Computed values

Crystal, Case, Functional, Remark, Result
H2_ads on molybdenum (111), -, rev-vdW-DF2, -, shortest bond from adsorbate H to surface Mo 1.97 Å; H-H bond length within the adsorbate 0.85 Å
atomically adsorbed hydrogen on bare β-Mo2N(001), coverage 0.69 per nm², r²SCAN+rVV10, "the surface is metastable, as it has a lower form", shortest bond from adsorbate H to surface Mo 2.10 Å